ωB97X-D3(BJ) gives the gas-phase oxidative addition of HF to Pt(CH3)2 to form PtH(CH3)2F a r(F···H) in the product (cleaved bond) of 3.35 Å, a Mayer bond order of the broken F-H bond in the product of 0.05, a distance between the newly bonded Pt and F atoms in the product of 1.97 Å, a Mayer bond index for the Pt-F bond formed in the product of 0.60, a distance between the newly bonded Pt and H atoms in the product of 1.52 Å and a Mayer bond index for the Pt-H bond formed in the product of 0.85.